First-principles data

1. Sn4Ge2S3Te3 (P3m1): PBEsol formation energy -0.28 eV per atom
2. In₂Rh (#62): HSE06 formation energy -0.50 eV per atom
3. NbFeAs (P-62m): r2SCAN (remark: not the ground state; doubtful: it relaxed to a cell whose proportions differ from the given one's by over 8%) formation energy -0.38 eV per atom
4. In5Ga2AsSb6 (R3m): r2SCAN formation energy -0.24 eV per atom